First-principles data

Compound, System, Functional, Remark, Result
"m-HfO₂ (1̄11) slab in vacuum (P21/c, 3 cation layers)", "44 Å² surface cell, 4 × (one O swapped for 2 F) on each of the top and bottom faces", r2SCAN+rVV10, not checked against measurements; the k-mesh can miss a band edge, ionization energy averaged over both surfaces 10.08 eV; electron affinity averaged over both surfaces 4.89 eV; computed bandgap energy (counting any surface states) 5.18 eV
a free-standing (-111) film of 5 cation layers cut from monoclinic (P21/c) ZrO2, with 2 × (O replaced by 2 F) on each face per 44 Å² cell, r2SCAN+rVV10, not checked against measurements; the k-mesh can miss a band edge, surface ionization potential on the side where the vacuum level lies higher 9.08 eV; E_vac − E_VBM at the surface with the lower E_vac 8.29 eV; electron affinity referenced to the higher of the slab's two vacuum levels 4.83 eV; electron affinity χ at the face with the lower vacuum level 4.04 eV; computed bandgap energy (counting any surface states) 4.25 eV
unsupported 8-cation-layer (101) slab cleaved from ferroelectric o-Hf₀.₅Zr₀.₅O₂ (Pca21), "polar axis c, Hf and Zr in alternate planes, with 1 × (O replaced by N on the positive face and H⁺ added on the negative face) per 37 Å² cell", HSE06 on r2SCAN+rVV10 geometries, not checked against measurements; sensitive to the arrangement of H; the k-mesh can miss a band edge, ionization energy at the positive polar face 6.71 eV; E_vac − E_VBM at the negative polar surface 6.24 eV; electron affinity of the positive polar surface 1.84 eV; electron affinity (negative polarization face) 1.38 eV; computed bandgap energy (counting any surface states) 4.86 eV